Simulation summary

PBE predicts that ReMoN2O2 in Pc (at 6 GPa) has a longest Mo bond length in the first coordination shell of 2.132 Å and a volumetric strain of -2.127 %.
WC gives a sheet of W2Se3S (+2% biaxial strain in its plane) a conduction band minimum below the vacuum level of 4.0 eV.